Simulation summary

GGA-PBEsol predicts that PbMgS₂ (space group R3̄m) has a volume per atom of 21 Å3/atom.
GGA-PBEsol predicts that InGaAl2O6 (space group Cm) (-3% biaxial strain in the (010) plane) has a hole effective mass mh* harmonically averaged over directions of 2.411 m_0, an E_strained − E_unstrained of 21.73 meV/atom and an avg. in-plane stress (+ = tension) of -10.63 GPa.
PET-MAD-S 1.6 (machine-learned potential) gives GaAlNAs (space group Pmm2) a volume per atom of 16 Å3/atom.
r²SCAN gives ordered Hf₀.₄Zr₀.₆O₂ (space group I4/mmm) (remark: doubtful) a hole effective mass mh* harmonically averaged over directions of 0.730 m_0.